First-principles data

1. low-density a-InGaZnO$_{4}$ model with ρ = 5.24 g·cm⁻³, In atom (neighbours O at 2.12, 2.18, 2.19, 2.28 and 2.50 Å; H at 1.83 Å; nearest metal Ga at 2.92 Å; 1.83 Å from the defect) at interstitial H (charge -1; as H on metal; nearest metals In at 1.8 Å, Zn at 2.0 Å, Zn at 2.4 Å, Zn at 2.5 Å and In at 3.2 Å): r²SCAN ΔSCF (remark: not checked against measurements; a learned potential made the glass; usually not the lowest form at this charge; without the cell's charged background, about 0.2 eV higher per unit of positive charge) In 3d chemical shift in binding energy, referenced to the average of all In sites in the defect-free film -0.29 eV